First-principles data

* hydroxylated (001) surface of monoclinic HfO2 with 7.6 bridging OH groups per nm², Cl atom (in Cl5Si2; bonded to Si, and to Hf of the surface) of the adsorbed product of the step O-H* + Si2Cl6 → O-Si(SiCl3)Cl2* + HCl (SiCl3 = trichlorosilyl), coverage 0.95 per nm²: r²SCAN on r²SCAN+rVV10 geometries (remark: the product may have lower forms) Bader atomic charge q(Cl) in the electronic ground state -0.73 e, Q_Bader of Cl (final state, incl. core-hole charge) -0.02 e, core-hole-induced increase in the adsorbate's Bader electron count (overestimates CT) 0.14
* bare W(110), Cl atom (bonded to 3 W of the surface; one of 2 alike) of the adsorbed product of the step TiCl3* → TiCl2* + Cl* (earlier: TiCl4 dissociates at its bond to Cl), coverage 0.88 per nm²: r²SCAN on r²SCAN+rVV10 geometries (remark: the product may have lower forms) Bader atomic charge q(Cl) in the electronic ground state -0.63 e, Q_Bader of Cl (final state, incl. core-hole charge) -0.12 e, core-hole-induced increase in the adsorbate's Bader electron count (overestimates CT) 0.54
* distorted form of the adsorbate-free c-TaN(100) surface, Cl atom (in Cl2In; bonded to In, and to Ta of the surface; one of 2 alike) of reacted InCl3 (split into Cl2In (on Ta) and Cl (on Ta)), coverage 0.65 per nm²: r²SCAN on r²SCAN+rVV10 geometries (remark: the thin slab distorts; the surface is metastable, as it has a lower form; other products may be lower) Bader atomic charge q(Cl) in the electronic ground state -0.67 e, Q_Bader of Cl (final state, incl. core-hole charge) -0.03 e, core-hole-induced increase in the adsorbate's Bader electron count (overestimates CT) 0.54
* SiO2(101) (α-cristobalite, single SiOH: 4.9 nm⁻²), Cl atom (in ClSb; bonded to Sb; accepting an H bond from O) of the adsorbed product of the step O-SbCl2* + H → O-SbCl* + HCl (earlier: SbCl3 binds at O-H and loses Cl as HCl), coverage 0.61 per nm²: r²SCAN on r²SCAN+rVV10 geometries (remark: the product may have lower forms; less sure, as electrons probably drifted into a level that the hole pulls down) Q_Bader of Cl (final state, incl. core-hole charge) 0.07 e, core-hole-induced increase in the adsorbate's Bader electron count (overestimates CT) 0.17
* hydroxyl-covered hexagonal La2O3(0001) bearing 10.0 OH groups per square nanometer, Cl atom (in Cl2HSi; bonded to Si; accepting an H bond from O; one of 2 alike) of reacted SiHCl3 (split into Cl2HSi (on O) and Cl (on La)), coverage 0.83 per nm²: r²SCAN on r²SCAN+rVV10 geometries (remark: one of several forms of this termination; the surface is metastable, as it has a lower form; other products may be lower; a little less sure, as it converged slowly) Q_Bader of Cl (final state, incl. core-hole charge) 0.01 e, core-hole-induced increase in the adsorbate's Bader electron count (overestimates CT) 0.17
* bare TiN(100), Cl atom (in C2H6ClSi; bonded to Si, and to Ti of the surface) of reacted SiMe2Cl2 (split into C2H6ClSi (on Ti) and Cl (on Ti)), coverage 0.86 per nm²: r²SCAN on r²SCAN+rVV10 geometries (remark: other products may be lower) Bader atomic charge q(Cl) in the electronic ground state -0.76 e, Q_Bader of Cl (final state, incl. core-hole charge) -0.07 e, core-hole-induced increase in the adsorbate's Bader electron count (overestimates CT) 0.44
* zirconium nitride (ZrN) (space group Fm-3m, cubic), Cl_N at the (111) CTB with a cation twin plane: DFT-r2SCAN Bader charge on Cl at the site closest to the fault plane -1.04 e, nearest-neighbor distance of Cl on the site nearest the fault plane 2.504 Å, Q_Bader(Cl), far from the fault -0.99 e, distance between Cl and its closest neighboring atom, far from the fault 2.546 Å, relaxation volume Ω_rel in the bulk-like region distant from the fault 11.9 Å³
* bare Rh(111), Cl atom (bonded to Mo, and to 2 Rh of the surface; one of 2 alike) of intact adsorbed MoCl5, coverage 1.01 per nm²: r²SCAN on r²SCAN+rVV10 geometries (remark: includes a rearrangement of the slab) Bader atomic charge q(Cl) in the electronic ground state -0.45 e, Q_Bader of Cl (final state, incl. core-hole charge) -0.02 e, core-hole-induced increase in the adsorbate's Bader electron count (overestimates CT) 0.70
* hydroxylated (-111) surface of monoclinic ZrO2 with 4.5 bridging OH groups per nm², Cl atom (bonded to Ti, and to Zr of the surface; one of 2 alike) of intact adsorbed TiCl4, coverage 0.75 per nm²: r²SCAN on r²SCAN+rVV10 geometries (remark: a bond of the surface opens) Bader atomic charge q(Cl) in the electronic ground state -0.69 e, Q_Bader of Cl (final state, incl. core-hole charge) -0.01 e, core-hole-induced increase in the adsorbate's Bader electron count (overestimates CT) 0.19, full span of initial-state Cl 2p3/2 XPS shifts within the set of like atoms (highest − lowest) 0.07 eV
* Si(100)-(2×1), with one Cl on each dimer atom, surface Cl atom (bonded to Al of the adsorbate; 2.7 Å above the adsorbate-free surface's top heavy atom) beside reacted AlHMe2 (split into CH4AlCl (with Cl from the slab, on Cl) and CH3 (on Si)), coverage 0.85 per nm²: r²SCAN on r²SCAN+rVV10 geometries (remark: other products may be lower) Bader atomic charge q(Cl) in the electronic ground state -0.82 e, Q_Bader of Cl (final state, incl. core-hole charge) 0.02 e
* bare NiSi(010), in the setting Pnma, whose b is the shortest axis, Cl atom (bonded to Si and Ni of the surface) of reacted NbCl5 (split into Cl3Nb (on Ni and Si), Cl (on Si) and Cl (on Ni and Si)), coverage 0.89 per nm²: r²SCAN on r²SCAN+rVV10 geometries (remark: the thin slab distorts; the surface is metastable, as it has a lower form; other products may be lower) Bader atomic charge q(Cl) in the electronic ground state -0.68 e, Q_Bader of Cl (final state, incl. core-hole charge) -0.07 e, core-hole-induced increase in the adsorbate's Bader electron count (overestimates CT) 0.49
* bare (10-10)-oriented β-Si3N4 surface, Cl atom (bonded to Si of the surface) of reacted SiMe3Cl (split into C3H9Si (on N) and Cl (on Si)), coverage 0.76 per nm²: r²SCAN on r²SCAN+rVV10 geometries (remark: other products may be lower) Bader atomic charge q(Cl) in the electronic ground state -0.76 e, Q_Bader of Cl (final state, incl. core-hole charge) 0.02 e, core-hole-induced increase in the adsorbate's Bader electron count (overestimates CT) 0.20